First-principles data

With PBEsol, we obtain for In7PAs5Sb [R3m] (remark: metallic, and in good metals electrons carry most of the heat; the lattice part leaves out scattering by electrons, so may be too high) a lowest optical phonon frequency at Γ (imaginary shown as negative) of 22.71 cm-1, an average κ_L at 300 K of 9.618 W m⁻¹ K⁻¹, a lattice thermal conductivity κ_⊥ (normal to c) at 300 K of 10.24 W m⁻¹ K⁻¹ and a κ_l,avg (300 K, no isotope scattering) of 9.640 W m⁻¹ K⁻¹.